Calculated properties

r2SCAN meta-GGA gives a Ga atom (bonded to 4 O; 2.71 Å from the defect) at an O vacancy holding one H (charge +1; as H on metal; the missing O was bonded to 3 Ga; nearest metals Ga at 1.6 Å, Ga at 2.1 Å, Ga at 2.7 Å, Ga at 2.8 Å and In at 3.3 Å) in non-crystalline InGaZnO4 formed by cooling at 3 kelvin per picosecond (remark: such values missed their lab check; a learned potential made the glass; includes a lasting rearrangement of the glass) a quadrupole coupling C_Q of ⁷¹Ga of 17.1 MHz and a field-gradient asymmetry η of 0.87.

LAK on r²SCAN geometries predicts that a Ga atom (bonded to 5 O; 2.59 Å from the defect) at an O vacancy holding two H (charge +2; as one H on metal and a hydroxyl; the missing O was bonded to 2 Ga and 2 Zn; nearest metals Ga at 1.8 Å, Zn at 2.2 Å, Ga at 2.3 Å, Zn at 2.5 Å and Ga at 3.2 Å) in amorphous Ga-Zn oxide (Ga:Zn = 5:1) (remark: such values missed their lab check; a learned potential made the glass) has a quadrupole coupling C_Q of ⁷¹Ga of 8.4 MHz.

LAK on r²SCAN geometries predicts that a Ga atom (bonded to 4 O; 3.18 Å from the defect) at interstitial H (charge -1; as H on metal; nearest metals Zn at 1.7 Å, In at 1.9 Å, Zn at 2.8 Å, Zn at 2.9 Å and Zn at 3.2 Å) in amorphous In-Ga-Zn-O (In:Ga:Zn = 1:3:6) (remark: such values missed their lab check; a learned potential made the glass; usually not the lowest form at this charge) has a quadrupole coupling C_Q of ⁷¹Ga of -8.9 MHz.

r2SCAN meta-GGA gives a Ga atom (bonded to 4 O; 3.71 Å from the defect) at an O vacancy holding one H (charge +1; as H on metal; the missing O was bonded to 1 In and 2 Ga; nearest metals Ga at 1.8 Å, In at 2.2 Å, Ga at 2.3 Å, Ga at 3.4 Å and Ga at 3.7 Å) in amorphous indium gallium oxide with an atomic In:Ga ratio of 1:5 (remark: such values missed their lab check; a learned potential made the glass) a quadrupole coupling C_Q of ⁷¹Ga of 23.0 MHz and a field-gradient asymmetry η of 0.65.